Relaxed structures from a DFT study of Te on Sb's site at the Ga core of the 30° Shockley partial in GaSb (F-43m)

They can include metastable forms and reference structures, such as a clean host or a free molecule. Learned potentials proposed many of the starting structures, and made any amorphous part.

The defect in the dipole's cell (Ga288Sb287Te, net moment 0.3 μB), relaxed in r2SCAN:
576
Lattice="23.1983 -21.2788 1.0439 21.9976 21.2788 -0.9209 0 0 17.3492" pbc="T T T"
Sb 13.518 10.179 -0.388
Ga 31.07 11.069 -0.313
Sb 18.605 6.636 -0.194
Sb 26.125 6.624 -0.164
Ga 21.113 7.512 -0.16
Ga 28.614 7.51 -0.227
Sb 21.086 10.166 -0.174
Sb 28.589 10.159 -0.226
Ga 23.59 11.047 -0.169
Ga 16.042 11.052 -0.246
Sb 16.072 13.717 -0.218
Ga 26.091 14.589 -0.163
Sb 23.708 3.082 -0.075
Ga 18.673 3.982 -0.119
Ga 26.198 3.973 -0.107
Sb 23.593 13.703 -0.132
Ga 18.594 14.594 -0.142
Sb 26.12 17.243 -0.083
Sb 18.661 17.252 -0.053
Ga 21.182 18.152 -0.025
Ga 16.462 0.449 0.065
Ga 23.828 0.43 0.052
Sb 14.02 -0.484 0.16
Ga 14.039 -3.144 0.311
Ga 29.067 -3.1 0.262
Sb 34.224 -3.881 0.429
Ga 11.61 -6.824 0.503
Ga 34.211 -6.569 0.536
Sb 11.628 -4.212 0.512
Sb 9.079 -7.58 0.641
Ga 6.608 -3.132 0.774
Ga 36.762 -3.044 0.936
Sb 6.649 -0.456 0.935
Ga 4.213 0.478 1.045
Sb 44.597 -0.46 1.179
Ga 42.123 0.445 1.245
Sb 4.563 3.118 1.295
Sb 36.944 -0.383 1.403
Ga 7.119 3.985 1.364
Sb 7.18 6.646 1.473
Ga 37.4 4.086 1.612
Sb 37.346 6.717 1.654
Ga 9.718 7.498 1.689
Sb 12.363 3.041 1.836
Te 34.821 3.247 1.833
Ga 32.342 7.576 1.798
Sb 32.34 10.212 1.828
Ga 12.257 11.094 1.754
Sb 14.811 6.633 1.865
Sb 29.875 6.644 1.936
Sb 17.312 10.175 1.936
Sb 10.367 -0.673 2.01
Ga 14.866 3.973 1.96
Ga 29.931 3.994 2.001
Sb 22.372 6.624 2.017
Ga 17.327 7.516 1.96
Ga 24.87 7.506 2.007
Sb 24.84 10.159 1.996
Ga 27.336 11.04 1.952
Ga 19.826 11.052 1.993
Sb 19.841 13.71 2.03
Sb 27.331 13.689 1.985
Ga 22.35 14.596 2.049
Sb 32.511 -0.435 2.118
Sb 19.944 3.09 2.073
Sb 27.457 3.086 2.065
Ga 22.443 3.971 2.081
Sb 22.402 17.252 2.137
Ga 24.908 18.151 2.114
Sb 25.13 -0.457 2.21
Ga 20.098 0.442 2.246
Ga 27.621 0.432 2.165
Ga 22.767 -17.265 2.343
Sb 17.612 -0.45 2.294
Ga 12.737 0.437 2.275
Sb 20.262 -18.169 2.379
Sb 22.835 -14.611 2.425
Ga 25.348 -13.726 2.436
Ga 22.833 -6.643 2.438
Sb 22.771 -3.99 2.37
Ga 17.756 -3.103 2.399
Ga 25.273 -3.11 2.374
Ga 17.859 -13.707 2.491
Sb 17.853 -11.058 2.519
Sb 25.371 -11.068 2.468
Ga 20.354 -10.178 2.47
Ga 27.887 -10.189 2.515
Sb 20.33 -7.525 2.455
Sb 27.88 -7.529 2.49
Ga 15.317 -6.66 2.539
Sb 15.275 -4.008 2.488
Sb 30.354 -3.978 2.476
Ga 32.866 -3.06 2.531
Ga 30.397 -6.641 2.573
Ga 10.337 -3.261 2.619
Sb 32.943 -11.1 2.681
Ga 12.849 -10.214 2.661
Sb 12.835 -7.575 2.695
Sb 35.479 -7.503 2.739
Ga 34.82 0.64 2.717
Ga 7.825 -6.713 2.828
Sb 7.842 -4.072 2.889
Ga 38.01 -6.654 2.982
Ga 8.107 0.453 2.994
Sb 38.067 -3.99 3.074
Ga 40.616 -3.131 3.17
Sb 3.049 -0.461 3.218
Ga 0.576 0.453 3.284
Sb 40.896 -0.475 3.4
Ga 38.428 0.378 3.505
Sb 8.428 3.068 3.518
Sb 38.528 3.072 3.745
Ga 10.997 3.881 3.93
Sb 10.995 6.572 3.89
Ga 36.118 7.57 3.857
Sb 33.594 6.791 3.968
Ga 13.514 7.499 4.008
Sb 13.518 10.178 3.95
Ga 31.089 11.058 4.024
Sb 31.176 3.073 4.15
Ga 33.562 4.191 4.089
Sb 18.598 6.629 4.145
Ga 28.624 7.524 4.115
Sb 28.595 10.172 4.11
Ga 16.039 11.06 4.092
Sb 16.061 13.728 4.123
Sb 16.153 3.089 4.171
Ga 18.666 3.972 4.222
Ga 26.2 3.972 4.231
Sb 26.136 6.625 4.171
Ga 21.107 7.509 4.179
Sb 21.086 10.165 4.162
Ga 23.591 11.05 4.168
Sb 23.604 13.707 4.203
Ga 18.584 14.595 4.202
Ga 26.107 14.595 4.173
Ga 31.268 0.39 4.305
Sb 23.713 3.085 4.259
Sb 18.641 17.253 4.3
Sb 26.157 17.253 4.25
Ga 21.159 18.151 4.321
Sb 21.395 -0.452 4.399
Sb 28.797 -0.463 4.389
Ga 16.294 0.445 4.434
Ga 23.88 0.435 4.374
Sb 23.995 -18.163 4.504
Ga 26.518 -17.264 4.517
Ga 21.511 -3.104 4.53
Ga 19.018 -17.269 4.561
Sb 19.084 -14.613 4.643
Sb 26.595 -14.608 4.608
Ga 21.588 -13.724 4.603
Sb 21.6 -11.068 4.636
Ga 24.108 -10.186 4.633
Sb 24.09 -7.53 4.616
Ga 26.601 -6.655 4.644
Ga 19.079 -6.644 4.627
Sb 19.02 -3.993 4.564
Sb 26.542 -4 4.566
Ga 29.047 -3.108 4.609
Sb 13.795 -0.479 4.554
Ga 29.121 -13.729 4.675
Sb 29.158 -11.064 4.697
Ga 16.609 -10.179 4.701
Sb 16.585 -7.532 4.692
Ga 14.012 -3.125 4.653
Sb 14.12 -11.079 4.795
Ga 31.684 -10.182 4.823
Sb 31.699 -7.505 4.766
Sb 34.248 -3.886 4.767
Ga 11.547 -6.649 4.851
Ga 34.22 -6.573 4.87
Sb 11.524 -3.981 4.865
Sb 9.072 -7.574 4.979
Ga 6.668 -3.144 5.105
Sb 6.915 -0.479 5.211
Ga 34.903 0.704 5.231
Ga 36.814 -3.093 5.252
Ga 4.416 0.452 5.335
Sb 44.51 -0.46 5.552
Ga 42.034 0.447 5.635
Sb 4.59 3.108 5.622
Sb 37.189 -0.47 5.694
Ga 7.133 3.977 5.684
Sb 7.191 6.642 5.798
Ga 37.356 4.08 5.928
Sb 37.37 6.71 5.998
Ga 9.724 7.497 6.02
Sb 34.892 3.199 6.104
Ga 12.256 11.095 6.091
Sb 12.324 3.024 6.191
Sb 14.799 6.618 6.208
Ga 32.347 7.573 6.186
Sb 32.341 10.209 6.184
Ga 14.846 3.951 6.306
Ga 29.929 3.99 6.312
Sb 29.875 6.641 6.274
Ga 17.318 7.507 6.298
Ga 24.873 7.504 6.34
Sb 17.309 10.168 6.27
Sb 24.839 10.156 6.332
Ga 19.825 11.046 6.329
Ga 27.335 11.035 6.292
Sb 27.325 13.683 6.33
Sb 32.736 -0.387 6.406
Sb 19.95 3.09 6.408
Sb 27.452 3.086 6.406
Ga 22.447 3.971 6.418
Sb 22.375 6.624 6.352
Sb 19.846 13.704 6.362
Ga 22.355 14.594 6.38
Ga 24.918 18.157 6.437
Ga 20.124 0.441 6.542
Sb 22.412 17.252 6.463
Sb 17.645 -0.456 6.564
Sb 25.095 -0.46 6.578
Ga 27.572 0.432 6.552
Sb 20.238 -18.166 6.718
Ga 22.75 -17.265 6.681
Sb 22.767 -3.991 6.713
Ga 17.758 -3.108 6.722
Ga 25.267 -3.112 6.715
Sb 22.827 -14.61 6.765
Ga 17.865 -13.697 6.828
Ga 25.34 -13.719 6.775
Sb 25.371 -11.062 6.805
Ga 20.357 -10.173 6.812
Sb 20.329 -7.522 6.8
Sb 27.889 -7.52 6.826
Ga 22.831 -6.644 6.781
Sb 15.278 -4.013 6.807
Sb 30.376 -3.96 6.806
Ga 12.573 0.424 6.775
Sb 17.858 -11.052 6.861
Ga 27.889 -10.182 6.855
Ga 15.323 -6.664 6.864
Ga 30.408 -6.627 6.906
Ga 32.893 -3.027 6.854
Sb 32.944 -11.102 7.017
Ga 12.849 -10.22 6.965
Sb 12.84 -7.582 6.96
Sb 35.473 -7.503 7.082
Ga 10.306 -3.256 7.144
Ga 7.818 -6.724 7.173
Ga 38.002 -6.654 7.335
Sb 7.818 -4.086 7.262
Sb 38.047 -3.99 7.444
Ga 40.589 -3.119 7.522
Sb 3.106 -0.453 7.478
Ga 7.935 0.478 7.499
Ga 0.63 0.455 7.561
Sb 10.29 -0.666 7.757
Sb 40.769 -0.454 7.796
Ga 38.286 0.482 7.948
Sb 8.389 3.088 7.874
Sb 38.514 3.141 8.088
Sb 10.985 6.578 8.232
Ga 36.109 7.575 8.187
Ga 10.975 3.891 8.279
Ga 33.626 4.021 8.32
Sb 33.626 6.673 8.307
Ga 13.507 7.5 8.347
Sb 13.518 10.178 8.287
Sb 28.591 10.156 8.448
Ga 16.042 11.051 8.429
Ga 31.073 11.063 8.362
Sb 16.173 3.086 8.506
Sb 31.169 3.119 8.484
Sb 18.605 6.636 8.481
Sb 26.127 6.623 8.511
Ga 21.113 7.511 8.515
Ga 28.619 7.507 8.454
Sb 21.086 10.166 8.501
Ga 23.59 11.047 8.506
Sb 16.072 13.716 8.457
Sb 23.593 13.703 8.543
Ga 18.594 14.594 8.533
Ga 26.091 14.588 8.512
Ga 31.4 0.477 8.555
Sb 23.709 3.082 8.599
Ga 18.674 3.982 8.556
Ga 26.199 3.972 8.571
Sb 26.12 17.243 8.592
Sb 18.66 17.252 8.622
Ga 21.181 18.152 8.65
Sb 21.34 -0.452 8.75
Sb 28.911 -0.451 8.687
Ga 16.462 0.449 8.74
Ga 23.828 0.43 8.728
Sb 24.003 -18.162 8.829
Ga 26.525 -17.266 8.841
Sb 14.02 -0.484 8.835
Ga 19.021 -17.264 8.914
Sb 26.6 -14.61 8.935
Ga 21.585 -13.721 8.944
Sb 19.005 -3.989 8.904
Sb 26.554 -3.989 8.9
Ga 21.498 -3.103 8.869
Ga 29.064 -3.101 8.938
Sb 19.082 -14.608 8.984
Ga 29.128 -13.739 9.005
Sb 21.605 -11.066 8.974
Sb 29.158 -11.072 9.032
Ga 16.597 -10.181 9.04
Ga 24.112 -10.182 8.972
Sb 16.569 -7.532 9.033
Sb 24.098 -7.526 8.953
Ga 19.064 -6.642 8.967
Ga 26.609 -6.646 8.979
Ga 14.039 -3.144 8.986
Sb 14.097 -11.059 9.134
Sb 31.693 -7.505 9.105
Sb 34.23 -3.881 9.108
Ga 31.682 -10.184 9.159
Ga 11.61 -6.824 9.178
Ga 34.211 -6.568 9.211
Sb 11.628 -4.213 9.186
Sb 9.08 -7.585 9.314
Ga 6.608 -3.132 9.449
Ga 36.773 -3.043 9.609
Sb 6.649 -0.456 9.609
Ga 4.212 0.478 9.719
Sb 44.597 -0.46 9.854
Ga 42.123 0.445 9.92
Sb 4.56 3.118 9.969
Ga 7.117 3.985 10.038
Sb 36.938 -0.394 10.082
Sb 7.179 6.646 10.147
Ga 37.317 4.062 10.295
Sb 37.358 6.698 10.332
Ga 9.717 7.498 10.364
Ga 12.256 11.095 10.428
Sb 12.363 3.041 10.51
Sb 34.834 3.22 10.508
Sb 14.811 6.633 10.54
Ga 32.354 7.568 10.475
Sb 32.342 10.205 10.503
Ga 14.866 3.973 10.635
Sb 29.884 6.637 10.611
Ga 17.327 7.516 10.635
Sb 17.311 10.175 10.611
Ga 27.338 11.038 10.626
Sb 10.367 -0.674 10.684
Sb 19.946 3.091 10.748
Sb 27.461 3.086 10.741
Ga 29.94 3.983 10.681
Sb 22.373 6.624 10.692
Ga 24.872 7.505 10.682
Sb 24.841 10.158 10.67
Ga 19.826 11.052 10.667
Sb 19.841 13.71 10.705
Sb 27.332 13.688 10.659
Ga 22.35 14.596 10.723
Sb 32.52 -0.44 10.799
Ga 27.62 0.433 10.84
Ga 22.446 3.971 10.758
Sb 22.402 17.252 10.812
Ga 24.908 18.151 10.789
Sb 25.131 -0.457 10.885
Ga 12.737 0.437 10.95
Ga 20.099 0.442 10.921
Ga 22.765 -17.266 11.017
Sb 22.771 -3.989 11.044
Ga 25.273 -3.109 11.048
Sb 17.612 -0.45 10.969
Sb 20.262 -18.168 11.053
Sb 22.835 -14.612 11.099
Ga 25.347 -13.727 11.11
Sb 25.37 -11.069 11.142
Ga 20.355 -10.175 11.145
Sb 20.331 -7.523 11.13
Ga 22.833 -6.642 11.113
Sb 30.352 -3.983 11.149
Ga 17.756 -3.102 11.073
Ga 17.852 -13.703 11.167
Sb 17.856 -11.056 11.194
Ga 27.886 -10.191 11.19
Sb 27.878 -7.531 11.164
Ga 15.316 -6.659 11.214
Ga 30.393 -6.643 11.247
Sb 15.275 -4.008 11.163
Ga 32.861 -3.059 11.204
Ga 12.848 -10.214 11.336
Ga 10.338 -3.261 11.293
Ga 34.809 0.703 11.325
Sb 32.942 -11.1 11.355
Sb 12.836 -7.575 11.37
Sb 35.479 -7.504 11.414
Ga 7.826 -6.716 11.501
Sb 7.843 -4.074 11.562
Ga 38.01 -6.658 11.658
Sb 38.069 -3.996 11.748
Ga 8.107 0.453 11.668
Ga 40.615 -3.13 11.845
Sb 3.049 -0.461 11.893
Ga 0.576 0.453 11.959
Sb 40.891 -0.474 12.073
Ga 38.427 0.392 12.176
Sb 8.428 3.069 12.192
Sb 38.541 3.084 12.402
Ga 36.11 7.569 12.515
Ga 10.996 3.881 12.604
Sb 10.994 6.572 12.564
Sb 13.518 10.179 12.625
Ga 33.616 4.172 12.664
Sb 33.592 6.779 12.653
Ga 13.513 7.499 12.683
Ga 31.09 11.057 12.696
Sb 16.153 3.089 12.846
Sb 31.206 3.088 12.828
Sb 18.598 6.629 12.82
Sb 26.139 6.625 12.846
Ga 28.629 7.521 12.784
Sb 21.086 10.165 12.837
Sb 28.597 10.17 12.784
Ga 23.592 11.05 12.842
Ga 16.039 11.061 12.769
Sb 16.06 13.728 12.8
Ga 26.107 14.595 12.846
Sb 23.717 3.086 12.936
Ga 18.667 3.972 12.897
Ga 26.206 3.971 12.907
Ga 21.108 7.509 12.853
Sb 23.604 13.707 12.878
Ga 18.584 14.595 12.877
Sb 26.158 17.253 12.924
Ga 23.881 0.435 13.049
Ga 31.27 0.406 12.974
Sb 18.64 17.254 12.974
Ga 21.159 18.151 12.996
Sb 21.396 -0.452 13.074
Sb 28.803 -0.46 13.062
Ga 16.295 0.445 13.108
Sb 23.993 -18.163 13.179
Ga 19.023 -17.269 13.24
Ga 26.517 -17.265 13.192
Sb 19.021 -3.992 13.238
Sb 26.542 -3.999 13.24
Ga 21.512 -3.103 13.205
Sb 13.796 -0.479 13.228
Sb 19.087 -14.613 13.314
Sb 26.595 -14.608 13.282
Ga 21.588 -13.723 13.277
Ga 29.12 -13.729 13.35
Sb 21.601 -11.067 13.31
Ga 24.109 -10.185 13.308
Sb 24.09 -7.529 13.291
Ga 26.601 -6.654 13.318
Ga 19.079 -6.643 13.301
Ga 14.012 -3.125 13.327
Ga 29.047 -3.105 13.28
Sb 29.157 -11.064 13.372
Ga 16.608 -10.177 13.374
Sb 16.586 -7.531 13.366
Sb 31.698 -7.505 13.44
Sb 34.248 -3.884 13.439
Sb 14.121 -11.08 13.468
Ga 31.683 -10.182 13.498
Ga 11.547 -6.648 13.524
Ga 34.219 -6.57 13.543
Sb 11.524 -3.98 13.54
Sb 9.073 -7.576 13.654
Ga 6.669 -3.145 13.778
Ga 34.896 0.682 13.84
Ga 36.815 -3.092 13.923
Sb 6.915 -0.48 13.885
Ga 4.416 0.451 14.01
Sb 44.51 -0.46 14.227
Ga 42.033 0.447 14.306
Sb 4.59 3.108 14.297
Sb 37.183 -0.47 14.357
Ga 7.133 3.977 14.358
Sb 7.191 6.642 14.472
Ga 37.35 4.077 14.576
Sb 34.891 3.186 14.741
Sb 37.37 6.709 14.656
Ga 9.725 7.498 14.695
Ga 32.344 7.582 14.845
Ga 12.256 11.096 14.766
Sb 12.324 3.024 14.865
Sb 14.799 6.618 14.883
Sb 29.876 6.643 14.949
Sb 17.309 10.168 14.945
Sb 32.34 10.215 14.861
Ga 14.846 3.951 14.98
Ga 29.94 3.99 14.973
Sb 22.375 6.624 15.026
Ga 17.318 7.506 14.972
Ga 24.873 7.504 15.013
Sb 24.839 10.156 15.006
Ga 19.825 11.046 15.003
Ga 27.335 11.035 14.965
Sb 19.846 13.704 15.037
Sb 27.325 13.683 15.004
Sb 32.742 -0.387 15.07
Sb 19.95 3.09 15.082
Sb 27.461 3.087 15.084
Ga 22.448 3.971 15.092
Ga 22.355 14.594 15.055
Sb 22.413 17.251 15.137
Ga 24.919 18.156 15.112
Sb 17.645 -0.456 15.239
Ga 20.125 0.442 15.216
Ga 27.574 0.433 15.222
Sb 25.098 -0.459 15.253
Sb 20.243 -18.167 15.396
Ga 22.753 -17.265 15.361
Sb 22.828 -14.61 15.439
Sb 22.768 -3.99 15.388
Ga 17.759 -3.107 15.397
Ga 25.269 -3.11 15.389
Ga 12.573 0.424 15.449
Ga 17.865 -13.697 15.496
Ga 25.34 -13.719 15.45
Sb 17.859 -11.051 15.533
Sb 25.371 -11.062 15.479
Ga 20.358 -10.173 15.485
Ga 27.889 -10.182 15.529
Sb 20.329 -7.522 15.474
Sb 27.888 -7.52 15.501
Ga 15.323 -6.663 15.538
Ga 22.831 -6.643 15.455
Sb 15.279 -4.012 15.482
Sb 30.374 -3.961 15.478
Ga 32.888 -3.023 15.522
Ga 12.849 -10.217 15.633
Sb 12.84 -7.58 15.635
Ga 30.407 -6.628 15.58
Sb 32.944 -11.101 15.692
Sb 35.473 -7.502 15.755
Ga 7.818 -6.724 15.846
Ga 10.307 -3.256 15.818
Sb 7.818 -4.086 15.936
Ga 38.001 -6.651 16.011
Sb 38.044 -3.984 16.119
Ga 40.588 -3.121 16.197
Sb 3.106 -0.453 16.153
Ga 0.631 0.455 16.236
Ga 7.935 0.477 16.174
Sb 10.291 -0.666 16.432
Sb 40.771 -0.456 16.471
Sb 8.39 3.088 16.549
Ga 38.286 0.474 16.6
Sb 38.511 3.133 16.735
Ga 36.119 7.583 16.839
Ga 33.597 4.06 16.891
Sb 10.985 6.578 16.906
Ga 10.975 3.891 16.954
Sb 33.63 6.702 16.981
Ga 13.508 7.5 17.021
Ga 31.405 0.469 17.209
Sb 16.172 3.086 17.181
Sb 31.168 3.113 17.164
Sb 21.341 -0.452 17.424
Sb 28.913 -0.449 17.361
Sb 24.007 -18.163 17.507
Ga 26.529 -17.266 17.517
Ga 21.498 -3.103 17.543
Ga 19.025 -17.262 17.59
Sb 26.601 -14.609 17.61
Ga 21.587 -13.721 17.618
Sb 21.605 -11.066 17.648
Ga 24.113 -10.182 17.647
Sb 24.099 -7.525 17.627
Ga 19.065 -6.641 17.641
Sb 19.005 -3.988 17.578
Sb 26.556 -3.988 17.575
Sb 19.082 -14.607 17.654
Ga 29.128 -13.738 17.68
Sb 29.159 -11.071 17.707
Ga 16.599 -10.179 17.711
Sb 16.57 -7.531 17.708
Ga 26.61 -6.645 17.654
Sb 14.098 -11.052 17.805
Ga 31.682 -10.184 17.834
Sb 31.693 -7.504 17.779
